Computed values

| crystal | space group | case | theory | result |
|---|---|---|---|---|
| Fe2P2O7·2H2O | P21/c | - | r2SCAN+U | gap slope with pressure -32.1 meV/GPa; calculated gap slope with log volume 2.00 eV; calculated least direct gap slope with log volume 2.00 eV; log moment slope with log volume 0.01; hydrostatic bulk modulus 62.2 GPa |
| BiMgTiO$_{5}$ | P2$_{1}$/c, no. 14 | - | r²SCAN | resistivity times mean free path along worst axis 489 ×10⁻¹⁶ Ω m² |
| ScZn$_{8}$ | I4/mmm, no. 139 | - | r²SCAN | field gradient Vzz (Sc) -0.25 ×10²¹ V/m²; field gradient's asymmetry (Sc) 0.00; quadrupole coupling size (Sc) 1.32 MHz; highest NQR line (Sc) 0.283 MHz |
| Ba$_{2}$MnTiO$_{6}$ | Fm$\bar{3}$m, no. 225 | - | r2SCAN+U | bulk modulus 176 GPa |
| Gd(SO$_{4}$)Cl | P2$_{1}$/c, no. 14 | - | r²SCAN | bulk modulus 67 GPa |
| Sr$_{2}$GeTe$_{2}$S$_{2}$ | P2$_{1}$/m, no. 11 | - | r2SCAN+rVV10 shifted to the HSE06 gap | refractive index at 589 nm (along b) 2.65; refractive index at 589 nm (perpendicular to the bc plane) 2.74; refractive index at 589 nm (along c) 3.55 |
| Zr$_{2}$Ni$_{9}$Ge | P4/mmm, no. 123 | - | r²SCAN | colour CIELAB (L*) 82; colour CIELAB (a*) 4; colour CIELAB (b*) 3; colour CIELAB (C*) 6 |
| Ca5Pd2Ge | I4/mcm | - | r²SCAN | field gradient Vzz (Pd) -7.51 ×10²¹ V/m²; field gradient's asymmetry (Pd) 0.14; quadrupole coupling size (Pd) 120 MHz; highest NQR line (Pd) 35.8 MHz; field gradient Vzz (Ge) 1.93 ×10²¹ V/m²; field gradient's asymmetry (Ge) 0.00 |
| SrPd$_{2}$Au | R$\bar{3}$m, no. 166 | - | r²SCAN | states at the Fermi level 0.29 per eV per atom |
| Ti$_{3}$NiIr$_{2}$In$_{2}$Ga | Amm2, no. 38 | - | r²SCAN | plasma frequency 1.49 eV; rms Fermi velocity 2.61 ×10⁵ m/s; resistivity times mean free path 59.3 ×10⁻¹⁶ Ω m²; lowest plasma frequency 1.00 eV; highest plasma frequency 2.08 eV; resistivity times mean free path along best axis 32.1 ×10⁻¹⁶ Ω m² |
| Hf$_{3}$Zr$_{3}$NiSn$_{2}$ | P$\bar{6}$2m, no. 189 | - | r²SCAN | bulk modulus 122 GPa |
| Ag2US3 | C2/m | - | r²SCAN | band centre from the valence band top (filled shells, S 3p) -3.34 eV |
| Sc$_{6}$IrGe$_{2}$ | P$\bar{6}$2m, no. 189 | - | r²SCAN | density 5.46 g/cm³ |
| NaTlNpF6 | P-31c | 237Np Mössbauer spectrum | r²SCAN | isomer shift against NpAl2 (Np) -7 mm/s |
| Nd3Tb(PO4)4 | Cm | - | r²SCAN | energy above hull 19 meV/atom; density 5.23 g/cm³ |
| V$_{2}$RhIr$_{9}$ | P4/mmm, no. 123 | - | r²SCAN | absorption of a small sphere in water (400 to 700 nm) 6.7 μm²/μm³; absorption of a small sphere in water (700 to 1350 nm) 2.3 μm²/μm³ |